crystal, space group, functional, result, expt.
RbMg₄As₂P, P4/mmm, r²SCAN+rVV10 shifted to the HSE06 gap, real part of the refractive index at 589 nm with the electric field perpendicular to c 2.93; nc(589 nm) 2.91, -
Mn₃Cr(PO₄)₄, Pm, r²SCAN+U shifted to the HSE06 gap, real part of the refractive index at 589 nm with the electric field 20° off the a axis 1.86; RI at 589 nm (along b) 1.95; 589 nm refractive index for polarization 21° off the c-axis 2.01, -
Sm3GaO6, Cmc21, r²SCAN shifted to the HSE06 gap, refractive index at 589 nm for light polarized along a 1.96; RI at 589 nm (along b) 1.96; nc(589 nm) 1.98, -
KRe2O4F7, P2/c, r²SCAN+rVV10 shifted to the HSE06 gap, "RI at 589 nm (along b) 1.79; 589 nm refractive index for polarization 4° off the c-axis 1.82; refractive index (589 nm, nearly ⊥ bc plane) 1.90", -
Na₂MnZr₂Se₆, C2/m, r²SCAN+rVV10 shifted to the HSE06 gap, "RI (λ = 589 nm, ⊥ ab plane) 2.75; real part of the refractive index at 589 nm with the electric field 16° off the a axis 3.78; refractive index for 589 nm light polarised at an angle of 16° to the b-axis 4.03", -
Ba₂Cu₂PaSe₅, C2/m, r²SCAN+rVV10 shifted to the HSE06 gap, real part of the refractive index at 589 nm with the electric field 37° off the a axis 2.67; 589 nm refractive index for polarization 11° off the c-axis 2.78; RI at 589 nm (along b) 2.83, -
CsRb₂AlBi₂, Ibam, r²SCAN+rVV10 shifted to the HSE06 gap, refractive index at 589 nm for light polarized along a 3.10; RI at 589 nm (along b) 2.97; nc(589 nm) 3.49, -
ordered Mg₀.₅Zn₀.₅O, P3m1, r²SCAN shifted to the HSE06 gap, real part of the refractive index at 589 nm with the electric field perpendicular to c 1.86; nc(589 nm) 1.92, -
LiV₂O₅, Pmn2₁, r²SCAN+U shifted to the HSE06 gap, refractive index at 589 nm for light polarized along a 2.11; RI at 589 nm (along b) 2.20; nc(589 nm) 2.70, -
Hf(SO4)2, Pnma, r²SCAN shifted to the HSE06 gap, refractive index at 589 nm for light polarized along a 1.78; RI at 589 nm (along b) 1.77; nc(589 nm) 1.76, -
Rb₃CeV₂O₈, P-3m1, r²SCAN+U shifted to the HSE06 gap, real part of the refractive index at 589 nm with the electric field perpendicular to c 1.80; nc(589 nm) 1.86, -
BaLaFeO4, Pnma, r²SCAN+U shifted to the HSE06 gap, refractive index at 589 nm for light polarized along a 2.12; RI at 589 nm (along b) 2.14; nc(589 nm) 2.16, -
Ba₃V₂S₇, P6₃, r²SCAN+rVV10 shifted to the HSE06 gap, real part of the refractive index at 589 nm with the electric field perpendicular to c 2.68; nc(589 nm) 1.19, -
C14H13BN6ORuS, P-1, r²SCAN+rVV10 shifted to the HSE06 gap, refractive index for 589 nm light polarised at an angle of 15° to the b-axis 1.76; real part of the refractive index at 589 nm with the electric field 44° off the a axis 1.90; 589 nm refractive index for polarization 37° off the c-axis 2.01, -
Mg3(BO3)F3, P63/m, r²SCAN shifted to the HSE06 gap, real part of the refractive index at 589 nm with the electric field perpendicular to c 1.51; nc(589 nm) 1.48, "Mg3(BO3)F3 (phase not stated): refractive index = 1.5086 (at 589 nm, middle principal value)"
Ca₂TiO₄, P2₁/c, r²SCAN shifted to the HSE06 gap, "589 nm refractive index for polarization 9° off the c-axis 1.88; refractive index (589 nm, nearly ⊥ bc plane) 1.92; RI at 589 nm (along b) 1.94", -
Fe2Se3S, Pm, r²SCAN shifted to the HSE06 gap, RI at 589 nm (along b) 4.82; nc(589 nm) 5.15; refractive index at 589 nm normal to the bc plane 5.63, -
C15H15N3O2S, P-1, r²SCAN+rVV10 shifted to the HSE06 gap, real part of the refractive index at 589 nm with the electric field 47° off the a axis 1.61; 589 nm refractive index for polarization 10° off the c-axis 1.95; refractive index for 589 nm light polarised at an angle of 42° to the b-axis 2.45, -
Cs₂ScPu₃O₁₂, R-3m, r²SCAN shifted to the HSE06 gap, real part of the refractive index at 589 nm with the electric field perpendicular to c 2.41; nc(589 nm) 2.18, -
CsBePuSe₃, P2₁/m, r²SCAN+rVV10 shifted to the HSE06 gap, 589 nm refractive index for polarization 26° off the c-axis 2.13; real part of the refractive index at 589 nm with the electric field 46° off the a axis 2.44; RI at 589 nm (along b) 2.63, -
LaBN₂, P-1, r²SCAN shifted to the HSE06 gap, refractive index for 589 nm light polarised at an angle of 31° to the b-axis 2.39; 589 nm refractive index for polarization 13° off the c-axis 2.56; real part of the refractive index at 589 nm with the electric field 54° off the a axis 2.57, -
AgMgGaSe₃, Cm, r²SCAN+rVV10 shifted to the HSE06 gap, RI at 589 nm (along b) 2.38; real part of the refractive index at 589 nm with the electric field 48° off the a axis 2.72; 589 nm refractive index for polarization 23° off the c-axis 2.82, -
FrFe(SeO4)2, R-3, r²SCAN+U shifted to the HSE06 gap, real part of the refractive index at 589 nm with the electric field perpendicular to c 1.79; nc(589 nm) 1.78, -
C₂₀H₂₀F₄N₈O₁₀, P-1, r²SCAN+rVV10 shifted to the HSE06 gap, real part of the refractive index at 589 nm with the electric field 29° off the a axis 1.47; refractive index at 589 nm nearly normal to the ac plane 1.86; 589 nm refractive index for polarization 19° off the c-axis 1.88, -
PbSnAt₄, P2/m, r²SCAN+rVV10 shifted to the HSE06 gap, real part of the refractive index at 589 nm with the electric field 6° off the a axis 3.32; RI at 589 nm (along b) 3.37; refractive index n for 589 nm light polarised almost normal to the a–b plane 3.38, -
HgMn₄Cl₈, C2/m, r²SCAN+U shifted to the HSE06 gap, "589 nm refractive index for polarization 5° off the c-axis 1.92; refractive index (589 nm, nearly ⊥ bc plane) 1.93; RI at 589 nm (along b) 2.00", -
cotunnite (plumbous chloride), Pnma, r²SCAN shifted to the HSE06 gap with spin–orbit coupling, refractive index at 589 nm for light polarized along a 2.31; RI at 589 nm (along b) 2.35; nc(589 nm) 2.32, "refractive index = 2.217 (cotunnite, at 589 nm), refractive index = 2.217 (293 K)"
LiBaCoF₆, P2₁/c, r²SCAN+U shifted to the HSE06 gap, RI at 589 nm (along b) 1.54; real part of the refractive index at 589 nm with the electric field 12° off the a axis 1.55; 589 nm refractive index for polarization 13° off the c-axis 1.63, -
RbBaTaS₄, Pnma, r²SCAN+rVV10 shifted to the HSE06 gap, refractive index at 589 nm for light polarized along a 2.30; RI at 589 nm (along b) 2.34; nc(589 nm) 2.33, -
Li₂LaYSe₄, P2/m, r²SCAN shifted to the HSE06 gap, refractive index at 589 nm normal to the bc plane 2.56; RI at 589 nm (along b) 2.69; nc(589 nm) 2.69, -
BaAg₂CrS₄, I222, r²SCAN shifted to the HSE06 gap, refractive index at 589 nm for light polarized along a 2.86; RI at 589 nm (along b) 2.61; nc(589 nm) 2.68, -
SrAg(HF₂)F₄, P-1, r²SCAN shifted to the HSE06 gap, 589 nm refractive index for polarization 34° off the c-axis 1.43; refractive index for 589 nm light polarised at an angle of 44° to the b-axis 1.73; refractive index for 589 nm light polarised at an angle of 50° to the b-axis 1.78, -